Computed values

formula; symmetry; method; result
Sr3TeS2; P-3m1; r2SCAN+rVV10; "square root of the c-axis mean-square displacement (MSD) of Sr at 298 K 0.097 Å; Sr RMS displacement ⊥ c at 298 K 0.097 Å; square root of the c-axis mean-square displacement (MSD) of Te at 298 K 0.093 Å; Te RMS displacement ⊥ c at 298 K 0.097 Å; square root of the c-axis mean-square displacement (MSD) of S at 298 K 0.098 Å; S RMS displacement ⊥ c at 298 K 0.096 Å"
Sr6Cr9O2S22; R-3; DFT-r2SCAN; "square root of the c-axis mean-square displacement (MSD) of Sr at 298 K 0.115 Å; Sr RMS displacement ⊥ c at 298 K 0.146 Å; square root of the c-axis mean-square displacement (MSD) of Cr at 298 K 0.107 Å; Cr RMS displacement ⊥ c at 298 K 0.099 Å; square root of the c-axis mean-square displacement (MSD) of O at 298 K 0.101 Å; O RMS displacement ⊥ c at 298 K 0.130 Å"